Calculated properties

Q: What does DFT (PBEsol) give for the band of the bend of OH bonded to In (mixed with the torsion of OH bonded to Si; the higher in wavenumber of 2 such; one mode per cell) at the reacting site after the step In-O-H* + HfCl4 → In-O-HfCl3* + HCl (earlier: InMe3 binds at O-H and loses Me as CH4, then H2O replaces the grafted group's Me with OH, releasing CH4 (twice)) on OH-terminated α-cristobalite SiO₂(101) with 4.9 single Si-OH groups per nm² (in-plane cell area of 1.6 nm²) (remark: such values missed their lab check in r2SCAN+rVV10; another conformer than in r2SCAN+rVV10; the product may have lower forms)?
A: The harmonic frequency is 966 cm⁻¹.